Computed values

At the DFT-LDA level, Ti4AsInN2 [P-6m2] shows an electronic DOS in a window of about ±0.2 eV centered on the Fermi energy of 0.472 states/eV per atom.
According to r2SCAN+SOC, ditungsten nitride (W₂N) [P6₃/mmc] (+1.5% biaxial strain in the (10-10) plane) has an electronic DOS in a window of about ±0.2 eV centered on the Fermi energy of 0.511 states/eV per atom, an elastic strain energy of 10.52 meV/atom and a mean in-plane stress σ∥ (positive = tensile) of 9.080 GPa.